DFT results

## NbNi2Al [P4/mmm], Au substituting for Ni, 25% Au
optB88-vdW results
near-Fermi-level density of states (DOS, window half-width ≈ 0.4 eV): 0.735 states/eV per atom

## AgHg2AlTe4 [I-42m, #121]
DFT-PBEsol results
E_f: -0.2 eV atom⁻¹

## Zr3NbC2N2 [P-6m2, #187], substitutional Sb on the Nb site, 1/4 substitution
MS0 results
remark: doubtful: it includes the strain energy of another functional's geometry
substitutional energy: 6.7 eV

## ThTl2F6 [P-62m, #189], neutral Tl monovacancy, supercell of 27 atoms
DFT-HSE06 results
calculated largest energy gap near the Fermi level: 5.085 eV
calculated energy separation between the highest filled and lowest empty states: 0.000 eV